Relaxed structures from a DFT study of N on O's site near the interface of Al2O3 on Al0.25Ga0.75N(0001)

They can include metastable forms and reference structures, such as a clean host or a free molecule. Learned potentials proposed many of the starting structures, and made any amorphous part.

A periodic cell (Al142Ga112H8N151O157, net moment 1 μB), relaxed in HSE06:
570
Lattice="11.037 11.47 0 -11.92 11.47 0 -0.3357 -0.4538 23.5157" pbc="T T T"
N -0.512 4.775 0.038
N -8.411 12.366 0.01
N 3.051 12.354 0.019
N 5.135 14.647 0.049
N 2.55 3.99 0.081
N -3.63 5.488 0.065
N 0.804 10.089 0.068
N 8.282 13.862 0.15
N -6.326 14.655 0.055
N 2.093 15.468 0.126
N -0.955 16.265 0.139
N -4.055 16.968 0.098
N 0.366 21.558 0.071
N 0.365 1.674 0.194
N 4.72 6.295 0.229
N -4.55 8.59 0.187
N 6.924 8.592 0.197
N -0.076 13.151 0.216
N -3.169 13.869 0.186
N 4.275 17.759 0.21
N 1.743 7.079 0.276
N -1.428 7.834 0.318
N -7.523 9.331 0.258
N 3.948 9.329 0.257
N -2.357 10.915 0.332
N 9.117 10.918 0.332
N -5.372 11.635 0.328
N 6.095 11.631 0.324
N 1.302 18.552 0.293
N -1.87 19.314 0.343
Ga -0.995 3.009 0.721
Al -6.731 12.929 0.737
Al 4.734 12.927 0.73
Ga 1.749 13.648 0.732
Ga -9.734 13.654 0.712
Ga -4.546 15.191 0.71
Ga 6.91 15.184 0.683
Ga 1.22 5.243 0.76
Ga -1.882 5.977 0.77
Ga -4.93 6.759 0.778
Ga 0.36 8.346 0.848
Ga -8.904 10.627 0.757
Ga 2.567 10.623 0.763
Ga -0.517 11.336 0.813
Ga -1.423 14.477 0.779
Ga -7.599 15.939 0.769
Ga 3.884 15.934 0.771
Ga 0.794 16.726 0.819
Ga -2.332 17.472 0.832
Ga -5.37 18.234 0.796
Ga -0.961 22.809 0.807
Al 3.487 7.575 0.854
Ga -2.801 9.082 0.894
Ga 8.67 9.092 0.907
Al -5.803 9.835 0.863
Al 5.665 9.835 0.866
Al -3.623 12.184 0.893
Al 7.843 12.187 0.883
Al 3.054 19.045 0.854
Ga -0.077 19.823 0.866
N -0.962 2.969 2.687
N 4.316 4.489 2.727
N 1.241 5.297 2.73
N -1.861 6.006 2.739
N -4.954 6.798 2.735
N 6.526 6.798 2.75
N 3.398 7.561 2.739
N -8.924 10.673 2.719
N 2.55 10.668 2.724
N -6.745 12.866 2.677
N 4.728 12.863 2.676
N -9.764 13.64 2.69
N 1.713 13.64 2.708
N -1.398 14.442 2.728
N -4.519 15.196 2.703
N 6.955 15.194 2.685
N 3.874 15.961 2.732
N 2.96 19.033 2.74
N 0.394 8.305 2.79
N -2.751 9.086 2.813
N 8.725 9.089 2.824
N -5.816 9.892 2.75
N 5.658 9.889 2.753
N -0.529 11.37 2.757
N 10.949 11.37 2.751
N -3.675 12.151 2.77
N 7.8 12.151 2.762
N 0.802 16.774 2.771
N -2.303 17.484 2.783
N -0.045 19.779 2.805
Ga 0.365 1.701 3.343
Ga 2.546 3.977 3.336
Ga -3.64 5.501 3.344
Ga -7.608 9.369 3.348
Al -5.415 11.652 3.342
Al 6.06 11.653 3.338
Al -8.477 12.404 3.334
Al 3.001 12.4 3.339
Ga 8.297 13.947 3.343
Ga -6.281 14.665 3.326
Ga 5.198 14.663 3.318
Ga -0.526 4.743 3.363
Ga 4.752 6.283 3.354
Al 1.68 7.037 3.364
Ga -1.409 7.797 3.37
Ga -4.523 8.577 3.402
Ga 6.953 8.58 3.412
Ga 3.866 9.366 3.35
Ga 0.808 10.111 3.397
Ga -2.313 10.884 3.395
Ga 9.164 10.891 3.393
Ga -0.072 13.165 3.364
Ga -3.181 13.943 3.364
Ga 2.111 15.445 3.352
Ga -0.964 16.219 3.396
Ga -4.085 16.974 3.369
Ga 4.315 17.754 3.353
Al 1.245 18.516 3.383
Ga -1.848 19.279 3.392
Ga 0.37 21.59 3.399
N -5.4 11.65 5.244
N 6.079 11.648 5.24
N 0.313 1.723 5.305
N -2.695 2.476 5.306
N 2.543 3.977 5.291
N -0.55 4.705 5.328
N -3.666 5.544 5.302
N -6.684 6.315 5.312
N 4.794 6.313 5.312
N 1.664 7.032 5.267
N -1.444 7.835 5.325
N -7.639 9.389 5.3
N 3.838 9.386 5.302
N -10.652 10.129 5.345
N 0.824 10.125 5.343
N -2.306 10.838 5.348
N 9.173 10.839 5.347
N -8.515 12.369 5.254
N 2.962 12.367 5.257
N -0.129 13.191 5.321
N -3.138 13.946 5.323
N -6.276 14.685 5.284
N 5.202 14.684 5.278
N 2.102 15.446 5.304
N -4.108 17.014 5.322
N 1.225 18.507 5.282
N -1.883 19.309 5.343
N -4.49 8.563 5.355
N 6.988 8.562 5.363
N -0.991 16.177 5.354
Ga 2.095 2.194 5.94
Al -0.974 2.958 5.937
Ga -4.063 3.734 5.908
Ga 4.317 4.506 5.89
Ga 1.221 5.252 5.943
Ga -1.873 6.024 5.911
Al -4.947 6.805 5.904
Al 6.528 6.805 5.914
Ga -8.048 7.584 5.917
Ga 3.426 7.58 5.913
Ga 0.346 8.324 5.929
Al -2.743 9.083 5.926
Al 8.735 9.087 5.933
Ga -5.847 9.869 5.914
Ga 5.63 9.869 5.913
Al -8.927 10.634 5.925
Al 2.549 10.631 5.923
Ga -3.634 12.149 5.927
Ga 7.844 12.152 5.919
Ga -6.745 12.9 5.902
Ga 4.733 12.9 5.898
Ga 1.655 13.662 5.949
Ga -4.507 15.203 5.923
Ga 3.879 15.977 5.89
Ga -2.315 17.497 5.928
Ga -0.092 19.8 5.941
Ga -0.088 -0.078 5.959
Ga -0.531 11.387 5.963
Al -1.416 14.427 5.953
Ga 0.783 16.725 5.956
N 4.266 4.497 7.833
N -4.946 6.809 7.793
N 6.529 6.807 7.803
N -2.727 9.1 7.824
N 8.752 9.1 7.829
N -8.912 10.611 7.827
N 2.564 10.609 7.825
N 4.715 12.918 7.85
N 3.826 15.969 7.832
N -0.057 -0.048 7.918
N 2.056 2.23 7.921
N -0.981 2.907 7.851
N -4.044 3.703 7.862
N 1.249 5.227 7.922
N -1.862 6.013 7.855
N -8.047 7.627 7.872
N 3.431 7.622 7.869
N 0.347 8.317 7.881
N -5.896 9.879 7.863
N 5.583 9.878 7.862
N -0.501 11.421 7.921
N -3.638 12.177 7.887
N 7.841 12.177 7.88
N -6.763 12.919 7.856
N 1.614 13.7 7.927
N -1.425 14.377 7.864
N -4.487 15.172 7.876
N 0.808 16.699 7.932
N -2.303 17.484 7.87
N -0.093 19.79 7.891
Ga -6.721 6.302 8.411
Ga 4.754 6.297 8.418
Ga -4.518 8.62 8.434
Ga 6.959 8.62 8.436
Ga -6.298 14.708 8.445
Ga 5.183 14.708 8.433
Al 0.328 1.692 8.538
Al -2.733 2.452 8.45
Al 2.569 3.972 8.478
Ga -0.574 4.72 8.496
Ga -3.639 5.525 8.459
Ga 1.676 7.055 8.502
Ga -1.422 7.794 8.499
Al -7.624 9.383 8.472
Al 3.854 9.38 8.465
Ga -10.668 10.099 8.539
Ga 0.807 10.095 8.533
Ga -2.286 10.887 8.498
Ga 9.194 10.889 8.495
Ga -5.422 11.665 8.503
Ga 6.056 11.666 8.497
Ga -8.527 12.395 8.51
Ga 2.952 12.393 8.508
Al -0.114 13.161 8.544
Al -3.175 13.921 8.463
Al 2.128 15.443 8.48
Ga -1.015 16.19 8.509
Ga -4.081 16.994 8.47
Ga 1.237 18.526 8.51
Ga -1.862 19.266 8.508
N -2.709 2.475 10.334
N -6.713 6.284 10.332
N 4.764 6.276 10.342
N -3.152 13.945 10.347
N 2.644 3.984 10.391
N -3.672 5.54 10.409
N -1.421 7.763 10.447
N -4.543 8.701 10.369
N 6.936 8.701 10.37
N -7.63 9.421 10.373
N 3.85 9.417 10.363
N -2.268 10.887 10.444
N 9.214 10.885 10.441
N -6.326 14.745 10.384
N 5.155 14.745 10.369
N 2.205 15.454 10.392
N -4.113 17.008 10.42
N 0.298 1.686 10.491
N -0.61 4.703 10.468
N 1.689 7.032 10.478
N -10.627 10.049 10.508
N 0.847 10.047 10.5
N -5.465 11.68 10.467
N 6.013 11.681 10.459
N -8.558 12.367 10.481
N 2.92 12.365 10.478
N -0.145 13.156 10.496
N -1.049 16.17 10.48
N 1.248 18.502 10.485
N -1.859 19.232 10.456
Ga -4.081 3.72 10.908
Ga 1.225 5.205 10.885
Ga -4.524 15.189 10.924
Ga 0.788 16.673 10.895
Al -1.03 2.937 11.032
Al 4.371 4.562 11
Ga -4.977 6.869 10.954
Ga 6.501 6.869 10.955
Ga -7.986 7.6 10.97
Ga 3.49 7.601 10.966
Ga -2.734 9.11 10.995
Ga 8.745 9.11 10.996
Al -5.886 9.91 10.985
Al 5.591 9.911 10.98
Ga 7.837 12.161 11.044
Ga -6.804 12.988 11.033
Ga 4.675 12.99 11.024
Al -1.471 14.405 11.046
Al 3.936 16.037 10.982
Ga 2.078 2.234 11.064
Ga 0.334 8.26 11.141
Al -8.928 10.612 11.124
Al 2.548 10.605 11.109
Ga -3.642 12.161 11.056
Ga 1.636 13.704 11.065
Ga -0.104 19.73 11.15
Ga -1.947 6.015 11.166
Ga -11.983 11.29 11.181
Ga -0.505 11.29 11.181
Ga -2.386 17.482 11.173
H -3.603 12.187 12.596
H 7.88 12.183 12.581
O 1.136 4.999 12.715
O 6.603 7.346 12.72
O -4.879 7.352 12.719
O -6.142 9.904 12.729
O 5.336 9.905 12.721
O 6.876 14.843 12.74
O 4.282 16.24 12.747
O 0.7 16.465 12.726
O -7.608 7.48 12.773
O 3.876 7.489 12.769
O -2.414 8.969 12.818
O 4.277 13.507 12.839
O -4.607 14.84 12.757
O -7.224 16.217 12.782
O -2.85 20.431 12.819
O -1.089 2.987 12.858
O -8.884 10.825 12.93
O 2.589 10.793 12.908
O -7.2 13.491 12.854
O -1.533 14.449 12.873
O 1.867 2.431 12.986
O -2.485 6.122 12.998
O 0.228 7.885 13.044
O -0.246 10.733 12.987
O 1.419 13.902 12.986
O -2.92 17.583 13.011
O -0.682 22.194 12.987
O -0.207 19.353 13.058
Al 0.499 3.565 13.647
Al -3.323 7.658 13.555
Al -6.251 14.843 13.646
Al 5.231 14.864 13.62
Al -3.76 19.119 13.553
Al -2.741 2.86 13.735
Al -6.157 8.282 13.691
Al 5.329 8.292 13.688
Al 0.054 15.032 13.668
Al 3.978 6.058 13.799
Al 0.818 6.381 13.78
Al -7.305 10.716 13.831
Al 4.164 10.722 13.819
Al -3.187 14.319 13.757
Al 3.537 17.509 13.8
Al 0.382 17.845 13.792
Al -0.912 9.204 13.944
Al -1.348 20.672 13.944
Al -8.614 13.616 13.995
Al 2.867 13.639 13.982
Al -10.367 11.184 14.209
Al 1.125 11.165 14.194
O -0.391 5.386 14.594
O 2.395 6.176 14.644
O -3.257 12.746 14.627
O 8.203 12.75 14.586
O -0.819 16.83 14.605
O 6.967 8.555 14.748
O 1.956 17.648 14.656
Al -2.17 5.714 14.789
O -4.521 8.564 14.752
O -6.433 11.88 14.835
O 5.069 11.88 14.8
O 3.688 15.011 14.841
Al -2.599 17.176 14.802
O -6.381 6.777 14.909
O 5.101 6.785 14.908
O -7.237 9.294 14.864
O 4.25 9.304 14.861
O -7.779 14.934 14.905
O 0.37 0.84 15.02
O -2.473 3.96 15.04
O -1.907 7.613 14.987
O 2.624 12.176 15.001
O -2.329 19.073 14.991
O 0.732 9.657 15.125
O -2.016 10.202 15.114
O 9.464 10.196 15.108
O -8.892 12.199 15.061
O -0.026 12.276 15.063
O -5.229 14.373 15.086
O 6.226 14.391 15.079
O -2.905 15.425 15.058
O 0.293 21.155 15.149
Al 9.669 11.923 15.234
Al -1.775 11.923 15.262
O 0.826 3.39 15.38
Al -4.911 12.549 15.437
Al 6.572 12.562 15.418
O 0.388 14.823 15.401
O -3.971 5.857 15.52
O -4.41 17.316 15.543
Al -3.481 9.543 15.839
Al 8 9.538 15.836
Al -4.977 7.24 16.005
Al 6.505 7.239 16.004
Al -3.996 4.148 16.175
Al -4.432 15.603 16.186
Al -0.151 4.777 16.321
Al 4.043 12.225 16.346
Al -0.568 16.21 16.331
Al 2.34 6.358 16.415
O -4.235 11.011 16.4
O 7.244 11.005 16.378
Al -7.462 12.234 16.395
Al 1.9 17.825 16.428
Al 0.451 1.984 16.488
Al 4.024 9.028 16.549
Al -7.459 9.02 16.552
Al 0.093 13.4 16.557
Al -7.618 15.295 16.642
Al 3.896 15.335 16.585
O -1.249 1.317 16.739
O -8.983 8.109 16.735
O 2.506 8.108 16.718
O -1.757 5.695 16.812
Al 0.975 9.109 16.772
O -1.628 12.759 16.783
O -2.182 17.169 16.827
Al 0.538 20.606 16.796
O 0.723 6.167 16.867
Al -1.851 7.472 16.918
O 0.288 17.608 16.88
Al -2.274 18.952 16.908
O -3.507 8.178 16.983
O -5.803 12.803 17.043
O 5.685 12.796 17.019
O -3.938 19.641 16.976
O 3.361 13.741 17.134
O -6.181 7.939 17.221
O 5.305 7.947 17.22
O -6.011 15.862 17.237
O 5.472 15.894 17.225
O 3.257 5.136 17.29
O -0.689 8.781 17.303
O -7.544 10.646 17.3
O 3.935 10.659 17.289
O -8.155 13.715 17.299
O 2.817 16.59 17.293
O -1.12 20.257 17.319
O -0.281 3.452 17.52
O -0.661 14.881 17.554
O -3.03 3.71 17.665
O -3.444 15.181 17.678
Al 6.688 11.734 17.905
Al -4.774 11.756 17.927
Al -1.926 2.388 17.955
O 1.051 12.8 17.999
Al -2.325 13.858 17.957
N 1.217 1.432 18.171
O -9.916 9.808 18.396
O 1.556 9.807 18.36
Al -2.384 5.22 18.573
O 8.003 12.547 18.634
O -3.447 12.569 18.65
Al -2.825 16.724 18.561
Al 2.823 13.709 18.817
O -1.75 7.088 18.858
Al -6.411 7.574 18.945
Al 5.064 7.586 18.943
O -2.188 18.598 18.875
Al -1.196 9.215 18.98
Al -5.966 16.044 19.043
Al 5.448 16.011 19.047
Al -1.661 20.648 19.008
O -5.585 10.697 19.083
O 5.877 10.688 19.075
Al 1.073 11.389 19.101
Al -8.387 13.765 19.087
Al 0.424 3.105 19.216
Al 2.933 5.267 19.243
O -2.796 10.017 19.222
O 8.659 10.003 19.203
Al -7.403 10.545 19.206
Al 4.062 10.563 19.207
O -0.639 10.93 19.186
Al -10.417 11.363 19.183
O 1.658 15.06 19.22
Al 2.485 16.686 19.247
O 2.256 3.597 19.259
O 4.674 5.908 19.296
O 1.686 6.573 19.348
O -7.741 8.715 19.267
O 3.729 8.723 19.258
Al -0.172 14.832 19.337
O 4.207 17.383 19.306
O -1.098 22.357 19.268
O 1.244 18.026 19.364
O -1.004 2.048 19.465
O -0.828 4.793 19.534
Al 1.929 8.372 19.528
O -8.514 11.983 19.461
O 2.944 11.995 19.465
O -1.386 13.54 19.486
O 4.34 14.663 19.531
O -1.27 16.319 19.493
Al 1.502 19.825 19.54
O -3.956 5.115 19.579
Al 9.362 11.839 19.557
Al -2.084 11.862 19.567
O -6.916 14.647 19.616
O -4.359 16.611 19.596
Al -0.184 6.542 19.68
Al -4.374 9.604 19.728
Al 7.088 9.605 19.732
Al -0.62 18.038 19.704
O -4.99 8.014 19.81
O 6.484 8.01 19.816
O 0.112 8.422 19.949
O -0.319 19.884 19.978
O 1.136 11.12 21.021
O 0.583 3.412 21.149
O -10.312 11.109 21.057
O 3.06 5.065 21.185
O -7.489 10.515 21.188
O 3.968 10.525 21.184
O 6.248 13.445 21.23
O 0.101 14.993 21.224
O 2.602 16.504 21.18
O 2.04 8.585 21.347
O -2.607 11.989 21.304
O 8.817 11.981 21.287
O -5.162 13.429 21.302
O -8.459 13.671 21.34
O -0.644 6.274 21.444
O -9.426 8.574 21.357
O 2.956 13.667 21.429
Al 4.775 14.32 21.42
O 5.346 16.137 21.43
O -2.565 3.74 21.457
Al -0.867 4.409 21.55
Al -3.889 5.032 21.512
O -4.243 9.67 21.498
O 7.221 9.672 21.502
Al -6.6 14.343 21.512
O -2.974 15.239 21.501
O -6.097 16.175 21.49
Al -4.309 16.527 21.549
O -1.109 17.748 21.47
O -3.457 6.833 21.605
O -6.652 7.548 21.604
O 4.817 7.56 21.608
O -1.454 9.184 21.625
Al 0.468 9.514 21.632
Al -8.712 11.828 21.562
Al 2.733 11.841 21.552
O -3.901 18.32 21.625
O -1.906 20.656 21.63
Al 0.034 20.972 21.642
Al 2.256 3.553 21.699
Al -1.319 15.932 21.742
Al -4.848 7.983 21.756
Al 6.618 7.991 21.766
Al -3.543 13.501 21.81
Al 7.87 13.495 21.767
Al 1.795 15.022 21.756
Al 4.477 5.819 21.883
Al -7.803 8.909 21.907
Al 3.66 8.921 21.906
Al 4.027 17.273 21.857
Al -1.837 7.435 22.004
Al -2.727 10.381 22.028
Al 8.737 10.386 22.029
Al -2.289 18.924 22.033
H 0.029 1.2 22.69
H -0.423 12.679 22.712
H 1.377 6.661 22.773
H -5.672 11.167 22.819
H 5.788 11.16 22.816
H 0.935 18.121 22.79
